{"formula": "bare Ru(0001) surface", "case": "reaction Ru(dmbd)(CO)3 → C9H9O3Ru* + H* (by C-H scission; Ru(dmbd)(CO)3 = tricarbonyl(2,3-dimethylbutadiene)ruthenium) at a full inhibitor layer of 3-hexyne (bound by hexyne → C6H9* + ½ H2; 3.2 per nm²), simulation cell cross-section 1.57 nm²", "xc": "rev-vdW-DF2//r²SCAN+rVV10", "remark": "not checked against measurements; the inhibitors move aside, over an unknown barrier", "apparent barrier (transition state vs. separated reactants) [eV]": 1.82, "E_a from the adsorbed state [eV]": 2.19, "ΔE_TS, inhibited minus uninhibited surface, each at its best site [eV]": 5.00}
{"formula": "first intermediate in the aqueous cleavage of the In-O bond of In(OH)2(H2O)-OSn(OH)3 (a cluster model of an oxide of In, Ga, Zn or Sn, such as IGZO or ITO) by HF2⁻", "case": "3 further explicit waters, etchant at 1 mol/L, a path on which the metal first binds the new group; at this point: with the bond whole and a new group other than water on the metal", "xc": "B3LYP-D4/C-PCM", "distance between the central In and the leaving O [Å]": 2.212, "In–F distance to the incoming group [Å]": 2.085, "entering group–reaction centre–leaving group bond angle [°]": 94}
{"formula": "amorphous InGaZnO4", "case": "Zn atom (bonded to 4 O; 3.33 Å from the defect) at interstitial H (charge -1; as a hydroxyl; nearest metals Ga at 2.4 Å, Zn at 2.6 Å, In at 2.8 Å, Ga at 3.1 Å and Zn at 3.3 Å)", "xc": "HSE06 on r²SCAN geometries", "remark": "such values missed their lab check; a learned potential made the glass; metals trap two of the electrons, and in HSE06 such forms are almost never as stable as charge +1; includes a lasting rearrangement of the glass", "⁶⁷Zn C_Q [MHz]": 28.2}
{"formula": "Si", "sg": "Fd-3m", "case": "substitutional Au on the Si site at the Lomer dislocation core, Burgers vector 1/2⟨110⟩, line along ⟨110⟩, glide plane (001), core structure: 5/7 ring, one defect per 15.4 Å of line", "xc": "r2SCAN", "remark": "the crystal between the cell's cores is strongly sheared", "nearest-neighbour distance of Au in the bulk, charge state 0 [Å]": 2.42, "Löwdin partial charge of Au in the bulk for the 0 charge state [e]": 0.69, "Hirshfeld magnetic moment of Au in the bulk in charge state 0 [μ_B]": 0.56, "V_rel in bulk (charge state 0) [Å³]": 3.2}
{"formula": "amorphous Al2O3 with 7.2 OH per nm²", "case": "reaction Ru(tmm)(CO)3 → Ru(tmm)(CO)2* + CO (Ru(tmm)(CO)3 = tricarbonyl(trimethylenemethane)ruthenium) at a full inhibitor layer of (dimethylamino)trimethylsilane (bound by SiMe3(NMe2) + H* → SiC3H9* + C2H7N; 2.7 per nm²), 1.11 nm² cell", "xc": "ωB97M-V//r²SCAN+rVV10", "remark": "not checked against measurements; a higher saddle may lie on the way; from a constrained structure, not a true saddle; one patch of a glass that a learned potential made; the slab has a lower form", "apparent barrier (transition state vs. separated reactants) [eV]": 2.12, "E_a from the adsorbed state [eV]": 2.83, "ΔE_TS, inhibited minus uninhibited surface, each at its best site [eV]": 1.41}
{"formula": "gaseous IrO2H2", "case": "name: dihydridodioxoiridium", "xc": "CCSD(T)//ωB97X-D3(BJ)", "remark": "not checked against measurements", "vertical ionization energy [eV]": 9.21, "first adiabatic ionization energy [eV]": 9.03, "vertical electron affinity (VEA) [eV]": 1.41}
{"formula": "rock-salt GaN co-doped with 12.5 at.% Ca and 12.5 at.% Ti (cation basis)", "case": "fully relaxed Ga36Ca6Ti6N48 supercell, one special quasi-random structure", "xc": "r²SCAN+rVV10", "average Bader charge of Ga [e]": 1.66, "average Bader charge of Ti [e]": 2.05, "average Bader charge of Ca [e]": 1.46, "average Bader charge of N [e]": -1.68}
{"formula": "bare W(110) versus amorphous Si3N4 with 4.3 NH2 and 4.3 NH per nm²", "case": "initial uptake of Hf(NO3)4 after the inhibitor acetylacetone (enol) (100 Pa; a layer with a one-molecule gap in each cell wherever it stays), precursor at 10 Pa", "xc": "transition-state theory on optB88-vdW//r²SCAN+rVV10 (no better than guessing on published processes)", "remark": "r2SCAN+rVV10 missed its lab check on sticking probabilities; first steps on ideal surfaces, not a film's selectivity; one patch of a glass that a learned potential made; the slab has a lower form; this approach missed its lab check on selectivity; uptake on Si3N4 may be too high; uptake on W(110) may be too high", "log10[uptake rate on W(110) / uptake rate on Si3N4] at 150 °C": 0.0, "log10[uptake rate on W(110) / uptake rate on Si3N4] at 350 °C": 15.3}